Calculated properties

the reaction Ru(CH2CHCHCH2)(CO)* → Ru(CO)* + CH2CHCHCH2* on Ru(0001) / r2SCAN+rVV10//rev-vdW-DF2 (remark: this method puts whole depositions too far uphill) / energy of reaction with all species adsorbed separately: 0.13 eV